Calculations on 2L GaSe (parallel, AbbA BccB → AbbA CaaC midpoint) (site letters run upward, cations lowercase and anions uppercase, doped between two symmetric gate electrodes, Fermi statistics at 300 K, nuclei fixed) with DFT-LDA (remark: not checked against measurements) yield an electronic free energy relative to AbbA BccB stacking with 3×10¹³ electrons per cm² of 14.86 meV per unit cell.